crystal; case; theory; remark; result
monoclinic HfO2; yttrium-on-hafnium substitution (Y_Hf), spin-polarized, total moment 1 μB at charge state 0 and 0 μB at charge state -1; hybrid DFT (HSE06); "the same atoms are lower as another defect; from an extrapolated curve; such values missed their lab check"; "relaxation energy (charge 0, from the geometry of charge -1) 0.97 eV; Huang Rhys factor (charge 0, from the geometry of charge -1) 32"
β-N4Si3; iron-on-silicon substitution (Fe_Si), spin-polarized, total moment 4 μB at charge state 0 and 5 μB at charge state -1; DD-r²SCAN; "the spin is unsure; may be a broken-symmetry spin state; such values missed their lab check"; "relaxation energy (charge 0, from the geometry of charge -1) 0.74 eV; Huang Rhys factor (charge 0, from the geometry of charge -1) 10; effective phonon energy (charge 0, along the 0/-1 configuration coordinate) 63 meV; relaxation energy (charge -1, from the geometry of charge 0) 0.85 eV; Huang Rhys factor (charge -1, from the geometry of charge 0) 11; effective phonon energy (charge -1, along the 0/-1 configuration coordinate) 72 meV"